DFT results

stishovite (SiO$_{2}$) (P4$_{2}$/mnm) was studied in PET-OMAD-S (machine-learned potential), where its total-energy difference E − E_C2/c equals 58.61 meV per atom. Within r2SCAN, orthorhombic Ta$_{2}$O$_{5}$ (Cmmm) is found to have a total-energy difference E − E_C2/c of 13.72 meV per atom.